{"formula": "GaK₂NaP₂", "sg": "Ibam", "xc": "r²SCAN", "G [GPa]": 17, "Young's modulus E [GPa]": 43}
{"formula": "Sc₂SiO₅ (scandium monosilicate)", "sg": "C2/c", "experiment": "Sc2SiO5 (monoclinic C2/c): density = 3.52 g/cm³ (single crystal)", "xc": "HSE", "calculated minimum direct band gap [eV]": 6.62, "density [g/cm3]": 3.41, "energy relative to competing phases [meV atom⁻¹]": -7}
{"formula": "Cu₂GaInSe₂Te₂", "sg": "C2", "case": "Li at an interstitial site (Liᵢ)", "xc": "a hydrogen-like model (on r²SCAN+rVV10's band mass)", "remark": "a hydrogen-like estimate", "donor level below the CBM [eV]": 0.01, "min(E_T − E_V, E_C − E_T) for the deepest defect level [eV]": 0.01}
{"formula": "InNaS₂", "sg": "R-3m", "xc": "r²SCAN+rVV10", "G [GPa]": 35, "Young's modulus E [GPa]": 86}